DFT results

When monoclinic Ag2Ba2S2Se in C2/m is calculated with r2SCAN, the mean nearest-neighbour (NN) distance of barium for a coordination number of 9 is 3.368 Å.